CuNi$_4$Al$_5$ (space group P4/mmm, #123) by PET-OMat-S (machine-learned potential) → bulk modulus 148 GPa
In$_2$B$_4$As$_3$Bi$_3$ (space group P3m1, #156) by GGA-PBEsol → bulk modulus 71 GPa